Calculated properties

Fe₃AlSi in No. 221; PBEsol; magnetic moment 0.98 μB/atom
Pb2NiZn7O10 in P3m1; PBE+U; magnetic moment 0.10 μB/atom
CaNi4O8 in R-3m, -3.6% biaxial strain in the (0001) plane; LDA; magnetic moment 0.13 μB/atom
Fe₄CoNi in No. 6, applied [100]–[010] shear of +4.5%; PBEsol; magnetic moment 2.04 μB/atom